First-principles data

DD-PBE0 on HSE06 geometries predicts that Tc on Ga's site in β-Ga2O3 (charge +2, spin 1, on the Ga site with 6 O at a mean 2.00 Å, about C1 symmetry, nucleus: Ga with 6 O at 1.91 to 2.16 Å, 3.13 Å from the atom with the most spin) has a ⁶⁹Ga nuclear quadrupole coupling eQV_zz/h of 21.1 MHz and a net unpaired spin inside the atomic Voronoi polyhedron of 0.010 electrons.

DD-PBE0 on HSE06 geometries gives F on N's site next to In on Ga's site in wurtzite GaN (P63mc) (charge +1, spin 1/2, about Cs symmetry, nucleus: Ga with 4 N at 1.93 to 1.99 Å, 5.23 Å from the atom with the most spin) (remark: this charge is never the stable one) a ⁶⁹Ga nuclear quadrupole coupling eQV_zz/h of 13.2 MHz and a net unpaired spin inside the atomic Voronoi polyhedron of 0.004 electrons.